Simulation summary

We ran optB88-vdW//rev-vdW-DF2 on RuOF$_{4}$ adsorbed on Ru(0001) with an O precoverage of 9.8 nm⁻² (simulation cell of 1.02 nm² in the surface plane) (remark: the same calculation in rev-vdW-DF2 missed its lab check on clean surfaces; the layer rearranges into a higher form than its reference, and a lower one may exist) and found that its adsorption energy (negative values indicate binding) is -1.95 eV and its weakening of adsorption relative to the clean surface (positive if weaker) is 2.74 eV.